Crystal	Symmetry	System	Method	Cell volume per atom [Å^3/atom]
orthorhombic Sc2FeRuIn2	Amm2, orthorhombic	+3.6% uniaxial strain parallel to [100]	optB86b-vdW	17.8